Computed values

## NbSeS (P-3m1, #164)
rev-vdW-DF2 results
ΔEf: -1.0 eV/atom